| Crystal | Space group | Functional | Remark | Formation energy [eV per atom] | experimental value |
|---|---|---|---|---|---|
| Li5CrSi2O8 | C2 | PBE+U | - | -2.68 | - |
| AgGaH₄O₄ | No. 10 | DFT-PBE | doubtful: it includes the strain energy of another functional's geometry | -0.95 | - |
| FeB | I41/amd | MACE-MPA-0 (machine-learned potential) | - | -0.38 | FeB (orthorhombic, Pnma): formation enthalpy = -71.2 kJ/mol |
| HgO₂Zn | No. 156 | DFT-PBEsol | - | -0.81 | - |
| CoNi₂W | No. 47 | DFT-PBEsol | not the ground state | 0.06 | - |
| IrKLuO₄ | No. 107 | vdW-DF-cx | - | -1.94 | - |
| BiCr₄LiO₈ | No. 44 | DFT-PBE | doubtful: it includes the strain energy of another functional's geometry | -1.82 | - |
| Ba₂O₅STi₂ | No. 25 | DFT-PBE | - | -2.71 | - |
| GeMo₂Si₃ | No. 38 | BLYP | - | -0.02 | - |
| PbS₂Zn | No. 156 | DFT-PBEsol | - | -0.50 | - |
| Cs₂S₂Zn | No. 72 | DFT-PBEsol | doubtful: it includes the strain energy of another functional's geometry | -1.10 | - |
| AlBN₅Sc₃ | No. 8 | PET-OMAD-S (machine-learned potential) | - | -1.43 | - |
| S₃Se₃Sn₂Zr | No. 8 | DFT (LDA) | doubtful: it includes the strain energy of another functional's geometry | -0.73 | - |
| AsGaInSb | No. 156 | DFT-r2SCAN | doubtful: it includes the strain energy of another functional's geometry | -0.25 | - |
| Fe4Co5Ni | P4/mmm | WC | doubtful: it includes the strain energy of another functional's geometry | 0.00 | - |
| Dy₂O₂Te | No. 139 | MACE-MPA-0 (machine-learned potential) | - | -3.09 | - |